Simulation summary

compound, space group, functional, K_0 [GPa]
BeCd3Te4, Cm, PBEsol, 44
Li3Lu2ScPt3Sn3, Imm2, PET-OMAD-S (machine-learned potential), 105
Cu3NbSe2Te2, Cmm2, PET-OMAD-S (machine-learned potential), 37
V4Ga2CN, P-3m1, PBEsol, 193
Cs2Mg2PAs, P4mm, PET-MAD-S 1.6 (machine-learned potential), 22
Rh2PdAl, P4/mmm, PBEsol, 227
ZnLaYAl, F-43m, HSE06, 56
RhCu2Mg3, P4/mmm, HSE06, 80
Nb3Pd, Pm-3n, LDA, 214
RbAg2RhF6, R-3, PBEsol, 39
TaPt, Cmcm, r2SCAN, 252
Sr2AuP, R3m, PBEsol, 34
NbWB, Cmcm, PBEsol, 297
Mn3FeAg2Al6, I4mm, PBEsol, 132
YBiO2Se, Cmcm, PBEsol, 85
Al5PAs4, Imm2, PET-MAD-S 1.6 (machine-learned potential), 70